DFT results

At the r2SCAN level, MnCoAs (#62) shows a ρ of 7.87 g/cm³, an energy above the lowest-energy combination of other phases of 37 meV/atom, an atomisation energy per atom of 3.90 eV per atom and a DOS at EF of 0.26 per eV per atom.

At the r2SCAN level, ZnGa₂GeN₄ (#31) shows a ρ of 6.10 g/cm³, an energy above the lowest-energy combination of other phases of -1 meV/atom and an atomisation energy per atom of 4.27 eV per atom.

Experiment gives InAs (F-43m) a density of 5.67 g/cm³ (zincblende, 300 K) and a cohesive energy of 3.1 eV per atom (298 K). According to r2SCAN+rVV10, zinc-blende InAs (F-43m) has a ρ of 5.60 g/cm³, an energy above the lowest-energy combination of other phases of -274 meV/atom and an atomisation energy per atom of 3.21 eV per atom.

At the r2SCAN level, Sr₃Pd₂Au₃ (#63) shows a ρ of 8.55 g/cm³, an energy above the lowest-energy combination of other phases of 26 meV/atom, an atomisation energy per atom of 3.71 eV per atom and a DOS at EF of 0.33 per eV per atom.

At the r2SCAN level, ScHf6N (C2/c) shows a ρ of 11.64 g/cm³, an energy above the lowest-energy combination of other phases of 35 meV/atom, an atomisation energy per atom of 6.39 eV per atom and a DOS at EF of 0.69 per eV per atom.

According to r2SCAN, MnPd15Au4 (P4/mmm) has a ρ of 13.14 g/cm³, an energy above the lowest-energy combination of other phases of -1 meV/atom, an atomisation energy per atom of 4.05 eV per atom and a DOS at EF of 0.93 per eV per atom.

In the lab, ZnO (wurtzite, P63mc) shows a cohesive energy of 3.76 eV per atom. In the lab, ZnO (zincite, P63mc) shows a density of 5.68 g/cm³ (from specific gravity). According to r2SCAN, ZnO (F-43m) has a ρ of 5.73 g/cm³, an energy above the lowest-energy combination of other phases of 9 meV/atom and an atomisation energy per atom of 3.78 eV per atom.

At the r2SCAN level, CuZn3InS5 (C2221) shows a ρ of 4.40 g/cm³, an energy above the lowest-energy combination of other phases of 4 meV/atom and an atomisation energy per atom of 3.38 eV per atom.